{"compound": "TiNb3CN3", "space_group": "No. 221", "system": "P substituting for C, 1 in 4", "method": "r²SCAN", "cell length a [angstrom]": 4.447, "average bond length at the dopant site (6 nearest neighbors) [angstrom]": 2.429, "volume change per atom [%]": 3.737}
{"compound": "Zr4GaSnN2", "space_group": "No. 187", "system": "neutral Zr antisite on the Ga site, 32-atom cell", "method": "optB88-vdW", "average DOS within approximately ±0.4 eV of the Fermi level [states/eV per atom]": 0.469}
{"compound": "HgC4N2H4Br2", "space_group": "No. 12", "system": "neutral vacancy on the H sublattice, 26-atom cell", "method": "PBEsol+SOC", "total spin moment per cell [μ_B]": 0.999, "highest spin magnetic moment among all atomic sites [μ_B]": 0.387, "maximum magnitude of the site-projected orbital moment [μ_B]": 0.001}
{"compound": "Hg4ZnSe2Te3", "space_group": "No. 44", "method": "Stillinger-Weber (force field)", "lowest zone-center optical phonon frequency (negative if imaginary) [cm-1]": 32.79}
{"compound": "Cs2PbCd2Se4", "space_group": "C2/m", "method": "HSE06", "average volume per atom [Å³ per atom]": 34}
{"compound": "LiCu3MnS4", "space_group": "No. 215", "system": "neutral Cu antisite on the Mn site, 36-atom cell", "method": "r²SCAN", "total spin moment per cell [μ_B]": 6.119, "highest spin magnetic moment among all atomic sites [μ_B]": 2.923}
{"compound": "TaPtCuZn", "space_group": "F-43m", "system": "(110) surface, 17.4 Å film", "method": "GGA-PBEsol", "surface energy σ [J/m²]": 2.1}
{"compound": "1T-palladium diselenide (11-20)", "space_group": "No. 164", "system": "3.8 Å film", "method": "HSE06", "average DOS within approximately ±0.2 eV of the Fermi level [states/eV per atom]": 0.246}